Calculated properties

Heusler TiCo₂Si, neutral cobalt vacancy, Co-rich by r²SCAN => energy of formation with atoms fixed at their unrelaxed positions 1.44 eV, change in net magnetic moment -3 μ_B
AlZnPS (R3m), neutral zinc vacancy, Zn-rich by r²SCAN => energy of formation with atoms fixed at their unrelaxed positions 3.93 eV
V₄P₃ (Cmcm), neutral vanadium vacancy, site 8f at 0 0.34 0.53, V-rich by r²SCAN => energy of formation with atoms fixed at their unrelaxed positions 2.12 eV, change in net magnetic moment 1.8 μ_B
BiInS (C2/m), neutral In vacancy, In-rich by r2SCAN+rVV10 => energy of formation with atoms fixed at their unrelaxed positions 3.57 eV
InGaF6 (R-3), neutral F vacancy, F-rich by r²SCAN => energy of formation with atoms fixed at their unrelaxed positions 5.65 eV, change in net magnetic moment 1 μ_B
ZnSrO₂ (Pnma), neutral oxygen vacancy, site 4c at 0.26 0.25 0.46, O-rich by r²SCAN => energy of formation with atoms fixed at their unrelaxed positions 5.07 eV, change in net magnetic moment 0.0 μ_B
Sr₃As₄ (Fdd2), neutral arsenic vacancy, site 16b at 0.09 0.5 0.0, As-rich by r2SCAN+rVV10 => energy of formation with atoms fixed at their unrelaxed positions 1.80 eV, change in net magnetic moment 1 μ_B
NbInBa₂O₆ (Fm3̄m), neutral barium vacancy, Ba-rich by r²SCAN => energy of formation with atoms fixed at their unrelaxed positions 10.62 eV, change in net magnetic moment 2 μ_B
PtBa₂ (R3̄m), neutral barium vacancy, Ba-rich by r2SCAN+rVV10 => energy of formation with atoms fixed at their unrelaxed positions 2.66 eV, change in net magnetic moment 0.0 μ_B
ZnS polytype 54R, neutral sulfur vacancy, site 3a at 0 0 0.8, S-rich by r²SCAN => energy of formation with atoms fixed at their unrelaxed positions 4.60 eV, change in net magnetic moment 0.0 μ_B
Y2Cu(SO4)2(TeO3)2 (P-1), neutral S vacancy, S-rich by r²SCAN => energy of formation with atoms fixed at their unrelaxed positions 14.14 eV, change in net magnetic moment 0.0 μ_B
stannite-type SnHgCu₂Te₄, neutral copper vacancy, Cu-rich by r2SCAN+rVV10 => energy of formation with atoms fixed at their unrelaxed positions 0.44 eV, change in net magnetic moment 0.0 μ_B
α-CrPO₄, neutral phosphorus vacancy, site 8g at 0.25 0.57 0.25, P-rich by r2SCAN+U => energy of formation with atoms fixed at their unrelaxed positions 13.98 eV, change in net magnetic moment 3 μ_B
Re₄GdSi₂ (Pnnm), neutral silicon vacancy, Si-rich by r²SCAN => energy of formation with atoms fixed at their unrelaxed positions 4.30 eV, change in net magnetic moment 0.1 μ_B
Rh₂Ta (Pnma), neutral tantalum vacancy, Ta-rich by r²SCAN => energy of formation with atoms fixed at their unrelaxed positions 3.56 eV, change in net magnetic moment 0.0 μ_B
MnBaAsF (P4/nmm), neutral arsenic vacancy, As-rich by r²SCAN => energy of formation with atoms fixed at their unrelaxed positions 4.09 eV, change in net magnetic moment 1 μ_B
HfSc₄N₅ (Immm), neutral scandium vacancy, site 4i at 0 0 0.4, Sc-rich by r²SCAN => energy of formation with atoms fixed at their unrelaxed positions 6.56 eV, change in net magnetic moment 0.0 μ_B
chalcopyrite MgGeAs₂, neutral arsenic vacancy, As-rich by r²SCAN => energy of formation with atoms fixed at their unrelaxed positions 2.71 eV, change in net magnetic moment 1 μ_B
SnCa (Cmcm), neutral calcium vacancy, Ca-rich by r²SCAN => energy of formation with atoms fixed at their unrelaxed positions 2.10 eV
Ni₂Ta₄N (Fd3̄m), neutral tantalum vacancy, site 48f at 0.44 0.12 0.12, Ta-rich by r²SCAN => energy of formation with atoms fixed at their unrelaxed positions 3.71 eV, change in net magnetic moment 0.0 μ_B
InN₃O₉ (Cc), neutral nitrogen vacancy, site 4a at 0.43 0.44 0.7, N-rich by r²SCAN => energy of formation with atoms fixed at their unrelaxed positions 7.22 eV, change in net magnetic moment 1 μ_B
GaInZn₄O₇ (P6₃/mmc), neutral oxygen vacancy, site 4e at 0 0 0.11, O-rich by r²SCAN => energy of formation with atoms fixed at their unrelaxed positions 4.53 eV, change in net magnetic moment 0.0 μ_B
LiErO2 (P21/c), neutral O vacancy, site 4e at 0.49 0.17 0.16, O-rich by r²SCAN => energy of formation with atoms fixed at their unrelaxed positions 7.14 eV, change in total magnetic moment excluding 4f moments 0.0 μ_B
Ga₄Sb₃As (P4̄3m), neutral antimony vacancy, Sb-rich by r2SCAN+rVV10 => energy of formation with atoms fixed at their unrelaxed positions 3.54 eV